Simulation summary

Crystal  Case  Functional  Remark  Result
aqueous Si(OH)₃-OSi(OH)₃ + HF₂⁻ reaction (Si–O cleavage, SiO₂ cluster model)  1 further explicit water, etchant at 1 mol/L, associative path  ωB97M-V/SMD//B3LYP-D4  this method missed its lab check; the change with temperature is unreliable; with so few waters the separated reactants lie too high, so the etchant seems too reactive  Gibbs free energy of activation ΔG‡ at 80 °C for the greatest climb from the reactants or any previously reached minimum 39.2 kJ mol⁻¹; common logarithm of the transition-state theory (TST) rate per bond per second in 1 molar etchant at 80 °C 7.1
Si-Cl cleavage in Si(SiH₃)₃-Cl by F⁻ (halogen-etched Si cluster model, aqueous)  2 further explicit waters, etchant at 1 mol/L, associative path  ωB97M-V/SMD//B3LYP-D4  this method missed its lab check; the change with temperature is unreliable; rough, as its top isn't a saddle  Gibbs free energy of activation ΔG‡ at 80 °C for the greatest climb from the reactants or any previously reached minimum 42.2 kJ mol⁻¹; common logarithm of the transition-state theory (TST) rate per bond per second in 1 molar etchant at 80 °C 6.6
aqueous cleavage of the Ga-O bond of Ga(OH)2(H2O)-OSn(OH)3 (a cluster model of an oxide of In, Ga, Zn or Sn, such as IGZO or ITO) by HF with H3O⁺  3 further explicit waters, etchant at 1 mol/L, its parts already together, a path on which the metal first binds the new group  ωB97M-V/SMD//B3LYP-D4  this method missed its lab check; the change with temperature is unreliable; the metal has fewer neighbors than in many solids, so may react far more easily than its film; the metal may hold too few waters; ωB97M-V's barriers on metals are below measured ones; forms with a further bridge, which can be much lower, were left out  Gibbs free energy of activation ΔG‡ at 80 °C for the greatest climb from the reactants or any previously reached minimum 27.2 kJ mol⁻¹; log₁₀(k_TST/s⁻¹) per bond (80 °C, [preassociated etchant] = 1 M) 8.8
aqueous oxidation of the Si-Si bond of Si(GeH3)2(OH)-SiH3 (a cluster model of SiGe) by HO2⁻  3 further explicit waters, etchant at 1 mol/L, multistep oxidation  ωB97M-V/SMD//B3LYP-D4  this method missed its lab check; the change with temperature is unreliable  Gibbs free energy of activation ΔG‡ at 80 °C for the greatest climb from the reactants or any previously reached minimum 45.7 kJ mol⁻¹; common logarithm of the transition-state theory (TST) rate per bond per second in 1 molar etchant at 80 °C 6.1
aqueous-phase Si–N bond rupture by the OH⁻ ion at a corner SiF-NH linkage (silicon nitride modelled as a Si₄(NH)₆ cage with H on its other corners)  3 further explicit waters, etchant at 1 mol/L, associative path  ωB97M-V/SMD//B3LYP-D4  this method missed its lab check; the change with temperature is unreliable; ωB97M-V's Si-N barriers are far below those from measured etch rates  Gibbs free energy of activation ΔG‡ at 80 °C for the greatest climb from the reactants or any previously reached minimum 62.6 kJ mol⁻¹; common logarithm of the transition-state theory (TST) rate per bond per second in 1 molar etchant at 80 °C 3.6
the aqueous cleavage of the Si-C bond of SiF3-CH2SiH3 (a cluster model of SiC or SiCO) by F⁻  3 further explicit waters, etchant at 1 mol/L, associative path  ωB97M-V/SMD//B3LYP-D4  this method missed its lab check; the change with temperature is unreliable  Gibbs free energy of activation ΔG‡ at 80 °C for the greatest climb from the reactants or any previously reached minimum 124.4 kJ mol⁻¹; common logarithm of the transition-state theory (TST) rate per bond per second in 1 molar etchant at 80 °C -5.5
wet chemical oxidation of the Si-Si bond of Si(SiH₃)F₂-SiH₃ (Si cluster model) with aqueous Br₂  3 further explicit waters, etchant at 1 mol/L, one-step oxidation  ωB97M-V/SMD//B3LYP-D4  this method missed its lab check; the change with temperature is unreliable  Gibbs free energy of activation ΔG‡ at 80 °C for the greatest climb from the reactants or any previously reached minimum 87.9 kJ mol⁻¹; common logarithm of the transition-state theory (TST) rate per bond per second in 1 molar etchant at 80 °C -0.1
wet chemical oxidation of the Si-Si bond of SiH₂(OH)-SiH₃ (Si cluster model) with aqueous H₂O₂  3 further explicit waters, etchant at 1 mol/L, multistep oxidation  ωB97M-V/SMD//B3LYP-D4  this method missed its lab check; the change with temperature is unreliable  Gibbs free energy of activation ΔG‡ at 80 °C for the greatest climb from the reactants or any previously reached minimum 99.8 kJ mol⁻¹; common logarithm of the transition-state theory (TST) rate per bond per second in 1 molar etchant at 80 °C -1.9
attack of F⁻(aq) that cleaves the Ti–O linkage in Ti(OH)₃–OSi(OH)₃ (a molecular model of titanium silicate)  3 further explicit waters, etchant at 1 mol/L, a path on which the metal first binds the new group  ωB97M-V/SMD//B3LYP-D4  this method missed its lab check; the change with temperature is unreliable; the metal has fewer neighbors than in many solids, so may react far more easily than its film; the metal may hold too few waters; ωB97M-V's barriers on metals are below measured ones; forms with a further bridge, which can be much lower, were left out  Gibbs free energy of activation ΔG‡ at 80 °C for the greatest climb from the reactants or any previously reached minimum 47.6 kJ mol⁻¹; common logarithm of the transition-state theory (TST) rate per bond per second in 1 molar etchant at 80 °C 5.8
the aqueous cleavage of the Si-O bond of SiF3-OPO(OH)2 (a cluster model of phosphosilicate glass) by F⁻  3 further explicit waters, etchant at 1 mol/L, associative path  ωB97M-V/SMD//B3LYP-D4  this method missed its lab check; the change with temperature is unreliable  largest free energy barrier at 80 °C measured from the reactants or any preceding on- or off-pathway minimum 37.7 kJ mol⁻¹; common logarithm of the transition-state theory (TST) rate per bond per second in 1 molar etchant at 80 °C 7.3
aqueous In(OH)₂(H₂O)-AsH₂ + HF₂⁻ reaction (In–As cleavage, InAs cluster model)  3 further explicit waters, etchant at 1 mol/L, a path on which the metal first binds the new group  ωB97M-V/SMD//B3LYP-D4  this method missed its lab check; the change with temperature is unreliable; the metal has fewer neighbors than in many solids, so may react far more easily than its film; the metal may hold too few waters; ωB97M-V's barriers on metals are below measured ones  largest free energy barrier at 80 °C measured from the reactants or any preceding on- or off-pathway minimum 98.9 kJ mol⁻¹; common logarithm of the transition-state theory (TST) rate per bond per second in 1 molar etchant at 80 °C -1.8
aqueous cleavage of the Sn-O bond of Sn(OH)3-OIn(OH)2(H2O) (a cluster model of an oxide of In, Ga, Zn or Sn, such as IGZO or ITO) by H3PO4  3 further explicit waters, etchant at 1 mol/L, a path on which the metal first binds the new group  ωB97M-V/SMD//B3LYP-D4  this method missed its lab check; the change with temperature is unreliable; the metal has fewer neighbors than in many solids, so may react far more easily than its film; the metal may hold too few waters; ωB97M-V's barriers on metals are below measured ones; forms with a further bridge, which can be much lower, were left out  Gibbs free energy of activation ΔG‡ at 80 °C for the greatest climb from the reactants or any previously reached minimum 68.8 kJ mol⁻¹; common logarithm of the transition-state theory (TST) rate per bond per second in 1 molar etchant at 80 °C 2.7; Gibbs free energy of activation ΔG‡ at 160 °C for the greatest climb from the reactants or any previously reached minimum 69.5 kJ mol⁻¹; common logarithm of the transition-state theory (TST) rate per bond per second in 1 molar etchant at 160 °C 4.6
aqueous cleavage of the Ge-H bond of GeH(GeH3)2-H (a cluster model of germanium) by water (helped by NH3)  3 further explicit waters, etchant at 1 mol/L, direct path with no adduct  ωB97M-V/SMD//B3LYP-D4  this method missed its lab check; the change with temperature is unreliable; ωB97M-V's barriers for Ge and SiGe are far above those from measured etch rates  Gibbs free energy of activation ΔG‡ at 80 °C for the greatest climb from the reactants or any previously reached minimum 158.8 kJ mol⁻¹; common logarithm of the transition-state theory (TST) rate per bond per second in 1 molar etchant at 80 °C -10.6
aqueous cleavage of the B-O bond of [B(OH)3-OSiH3]⁻ (a cluster model of borosilicate glass) by water  3 further explicit waters, in pure water, dissociative path  ωB97M-V/SMD//B3LYP-D4  this method missed its lab check; the change with temperature is unreliable  Gibbs free energy of activation ΔG‡ at 80 °C for the greatest climb from the reactants or any previously reached minimum 50.5 kJ mol⁻¹; log10(k_Eyring/s⁻¹) per bond at 80 °C in pure water 5.4; Gibbs free energy of activation ΔG‡ at 160 °C for the greatest climb from the reactants or any previously reached minimum 63.6 kJ mol⁻¹; log10(k_Eyring/s⁻¹) per bond at 160 °C in pure water 5.3
the aqueous cleavage of the Si-O bond of Si(CH3)2(OH)-OH (a cluster model of a low-k organosilicate) by HF with H3O⁺  3 further explicit waters, etchant at 1 mol/L, its parts already together, direct path with no adduct  ωB97M-V/SMD//B3LYP-D4  this method missed its lab check; the change with temperature is unreliable  Gibbs free energy of activation ΔG‡ at 80 °C for the greatest climb from the reactants or any previously reached minimum 67.3 kJ mol⁻¹; log₁₀(k_TST/s⁻¹) per bond (80 °C, [preassociated etchant] = 1 M) 2.9
Si-Si bond cleavage in Si(SiH₃)₂(OH)-SiH₃ (a cluster model of silicon) by H₂F₃⁻ in aqueous solution  3 further explicit waters, etchant at 1 mol/L, associative path  ωB97M-V/SMD//B3LYP-D4  this method missed its lab check; the change with temperature is unreliable  Gibbs free energy of activation ΔG‡ at 80 °C for the greatest climb from the reactants or any previously reached minimum 87.5 kJ mol⁻¹; common logarithm of the transition-state theory (TST) rate per bond per second in 1 molar etchant at 80 °C -0.1